| Compound | System | Theory | Remark | Thermodynamic energy threshold E_thr at 0 K [eV] |
|---|---|---|---|---|
| gas-phase dissociative ionization e⁻ + Hf(NMe2)2(NEtMe) → Hf(NMe2)(NEtMe) + NMe2⁺ + 2 e⁻ | - | ωB97M-V//ωB97X-D3(BJ) | not checked against measurements; a ground state's spin is unsure; the ion is taken intact, though it has a lower isomer | 12.56 |
| reaction TiCl2(NH3)(g) + e⁻ → TiCl2(g) + NH3⁺(g) + 2e⁻ | - | r²SCAN-D4//ωB97X-D3(BJ) | not checked against measurements | 11.19 |
| electron-attachment-induced cleavage of vapor-phase RhH2F into neutral RhH2 and the atomic fluorine anion | - | PBE0-D3(BJ)//ωB97X-D3(BJ) | not checked against measurements; a species has a lower, rearranged form | 0.30 |
| formation of the MnBr2⁺/O⁻ ion pair in electron collisions with free MnOBr2 molecules | - | r²SCAN-D4//ωB97X-D3(BJ) | not checked against measurements | 11.88 |
| gas-phase dissociative attachment (e + HN3 → NH⁻ + N2) | parent molecule: hydrazoic acid | ωB97M-V//ωB97X-D3(BJ) | not checked against measurements | 0.31 |
| reaction SiH2(OH)(g) + e⁻ → SiH2(g) + OH⁺(g) + 2e⁻ | - | B2GP-PLYP-D3(BJ)//ωB97X-D3(BJ) | not checked against measurements | 17.23 |
| gas-phase dissociative ionization e⁻ + Ti(iPr)(OMe)3 → Ti(iPr)(OMe)2⁺ (rearranged) + OCH3 + 2 e⁻ | - | PBE0-D3(BJ)//ωB97X-D3(BJ) | not checked against measurements | 10.26 |
| gas-phase dissociative ionization e⁻ + GaMe2(AsH3) → GaMe(AsH3) + CH3⁺ + 2 e⁻ | - | ωB97M-V//ωB97X-D3(BJ) | not checked against measurements | 11.18 |
| gas-phase dissociative electron attachment e⁻ + InMe(OH) → In(OH)⁻ + CH3 | - | r²SCAN-D4//ωB97X-D3(BJ) | not checked against measurements | 0.43 |
| the gas-phase dissociative ionization e⁻ + SnMe3(GeH3) → SnMe3 + GeH3⁺ + 2 e⁻ | - | ωB97M-V//ωB97X-D3(BJ) | not checked against measurements | 10.66 |
| gas-phase dissociative electron attachment e⁻ + SiMeI2 → SiMeI⁻ + I | - | r²SCAN-D4//ωB97X-D3(BJ) | not checked against measurements | 0.88 |
| gas-phase dissociative electron attachment e⁻ + MoMeCl4 → MoCl4 + CH3⁻ | - | B2GP-PLYP-D3(BJ)//ωB97X-D3(BJ) | not checked against measurements | 1.12 |
| the gas-phase ion-pair formation e⁻ + SiCl3(dmae) → SiCl3⁻ + dmae⁺ (rearranged) + e⁻ | dmae: 2-dimethylaminoethoxo | r²SCAN-D4//ωB97X-D3(BJ) | not checked against measurements | 7.05 |
| gas-phase ion-pair formation e⁻ + SiCl3(OtBu) → SiCl2(OtBu)⁺ + Cl⁻ + e⁻ | - | ωB97M-V//ωB97X-D3(BJ) | not checked against measurements | 8.13 |
| gas-phase dissociative ionization e⁻ + Hf(NMe2)2(OMe) → Hf(NMe2)(OMe)⁺ + NMe2 + 2 e⁻ | - | r²SCAN-D4//ωB97X-D3(BJ) | not checked against measurements | 9.47 |
| gas-phase DI channel e⁻ + ZnBrI → 2e⁻ + ZnBr⁺ + I | - | r²SCAN-D4//ωB97X-D3(BJ) | not checked against measurements | 12.09 |
| the gas-phase dissociative electron attachment e⁻ + YCl3 → YCl2 + Cl⁻ | - | ωB97M-V//ωB97X-D3(BJ) | not checked against measurements | 1.76 |
| gas-phase dissociative ionization e⁻ + Rh(dmae) → Rh⁺ + dmae + 2 e⁻ | dmae: 2-dimethylaminoethoxo | r²SCAN-D4//ωB97X-D3(BJ) | not checked against measurements; a ground state's spin is unsure; an atom's spin-orbit lowering may be too small | 10.77 |
| the gas-phase ion-pair formation e⁻ + AlMe3(NH3) → AlMe2(NH3)⁺ + CH3⁻ + e⁻ | - | PBE0-D3(BJ)//ωB97X-D3(BJ) | not checked against measurements | 8.53 |
| gas-phase dissociative electron attachment e⁻ + AlEtCl2 → AlEtCl⁻ + Cl | - | B2GP-PLYP-D3(BJ)//ωB97X-D3(BJ) | not checked against measurements | 3.58 |
| reaction WS3(g) + e⁻ → WS2⁻(g) + S(g) | - | CCSD(T)//ωB97X-D3(BJ) | not checked against measurements; a large triples correction | 2.32 |
| gas-phase dissociative electron attachment e⁻ + MoMeF2 → MoMeF⁻ + F | - | ωB97M-V//ωB97X-D3(BJ) | not checked against measurements; a ground state's spin is unsure | 4.53 |
| gas-phase dissociative ionization e⁻ + InMe(OMe) → InMe⁺ + OCH3 + 2 e⁻ | - | ωB97M-V//ωB97X-D3(BJ) | not checked against measurements | 9.20 |
| NiO⁺ + OH + 2e⁻ channel in electron ionization of gas-phase NiO(OH) | - | CCSD(T)//ωB97X-D3(BJ) | not checked against measurements | 12.49 |
| electron-attachment-induced cleavage of vapor-phase SeHF into neutral SeH and the atomic fluorine anion | - | PBE0-D3(BJ)//ωB97X-D3(BJ) | not checked against measurements | -0.02 |
| gas-phase dissociative ionization e⁻ + SeMeCl → SeMe⁺ + Cl + 2 e⁻ | - | CCSD(T)//ωB97X-D3(BJ) | not checked against measurements | 11.45 |
| gas-phase dissociative ionization e⁻ + SnCl4(SMe2) → SnCl3(SMe2) + Cl⁺ + 2 e⁻ | - | ωB97M-V//ωB97X-D3(BJ) | not checked against measurements | 16.41 |
| gas-phase dissociative ionization e⁻ + WCl5(NHMe2) → WCl5⁺ + HNMe2 + 2 e⁻ | - | ωB97M-V//ωB97X-D3(BJ) | not checked against measurements; far from the other functionals | 10.19 |
| TiH2 + Cl⁺ + 2e⁻ channel in the electron ionization of gas-phase TiH2Cl | - | PBE0-D3(BJ)//ωB97X-D3(BJ) | not checked against measurements | 17.62 |
| formation of the Ru(CO)⁺/H⁻ ion pair in electron collisions with free RuH(CO) molecules | - | PBE0-D3(BJ)//ωB97X-D3(BJ) | not checked against measurements | 9.71 |
| electron-attachment-induced cleavage of vapor-phase WCl5(C2H4) into neutral WCl4(C2H4) and the atomic chlorine anion | - | ωB97M-V//ωB97X-D3(BJ) | not checked against measurements; a ground state's spin is unsure | -1.01 |
| gas-phase ion-pair formation e⁻ + TaF5(NHMe2) → TaF5⁻ + HNMe2⁺ + e⁻ | - | r²SCAN-D4//ωB97X-D3(BJ) | not checked against measurements | 8.38 |